## LaAuSi (space group I-4m2, tetragonal)
r²SCAN results
closest Si–Si contact distance: 2.40 Å
nearest-neighbour bond length d(Au–Si): 2.48 Å
nearest-neighbour bond length d(La–Au): 3.25 Å

## LiMg2Tl (space group Fm-3m)
r²SCAN results
nearest-neighbour bond length d(Li–Mg): 2.99 Å
nearest-neighbour bond length d(Mg–Tl): 2.99 Å

## Sc6RhAl5 (space group Cmmm, orthorhombic)
r²SCAN results
nearest-neighbour bond length d(Sc–Rh): 2.83 Å
nearest-neighbour bond length d(Sc–Al): 2.87 Å

## ScMg2Bi (space group P4/mmm)
r²SCAN results
closest Mg–Mg contact distance: 3.13 Å
nearest-neighbour bond length d(Sc–Bi): 3.13 Å

## CdSn2Br6 (space group R-3m, rhombohedral)
r²SCAN+rVV10 results
nearest-neighbour bond length d(Cd–Br): 2.82 Å
nearest-neighbour bond length d(Sn–Br): 2.98 Å

## Zr2PdAu (space group Pmc21, orthorhombic)
r²SCAN results
nearest-neighbour bond length d(Zr–Pd): 2.77 Å
nearest-neighbour bond length d(Pd–Au): 2.84 Å

## MgFe4Ge6 (space group I-42m)
r²SCAN results
nearest-neighbour bond length d(Fe–Ge): 2.32 Å
nearest-neighbour bond length d(Mg–Fe): 2.99 Å

## Rb2EuP4O12 (space group I-4, tetragonal)
r²SCAN results
nearest-neighbour bond length d(P–O): 1.48 Å
nearest-neighbour bond length d(Eu–O): 2.54 Å
nearest-neighbour bond length d(Rb–O): 2.87 Å